Computed values

DFT-r2SCAN run on monoclinic Zn2Sn3O8 in C2/m finished: hole mass (along b) = 1.0 m_e, hole mass (at 3° from a) = 3.1 m_e
r2SCAN+rVV10 run on orthorhombic ZrGeTe3Se in Cmc2_1 finished: hole mass (along c) = 0.33 m_e, hole mass (along b) = 0.56 m_e, hole mass (along a) = 0.93 m_e
r2SCAN+rVV10 run on rhombohedral TlLaSeS in R3m finished: hole mass (in the ab plane) = 0.55 m_e, hole mass (along c) = 0.28 m_e
r2SCAN+rVV10 run on orthorhombic K2SrCdBiSb in Pmc2_1 finished: hole mass (along c) = 0.36 m_e, hole mass (along a) = 0.40 m_e, hole mass (along b) = 2.2 m_e